Calculated properties

At the PET-OMat-S (machine-learned potential) level, Mg3RuAu2 in No. 123 shows a G_Hill of 34.45 GPa, an E_Hill of 91.77 GPa, a second-order elastic constant C11 of 109.7 GPa, a second-order elastic constant C12 of 86.01 GPa, a second-order elastic constant C13 of 72.75 GPa and a second-order elastic constant C33 of 136.5 GPa.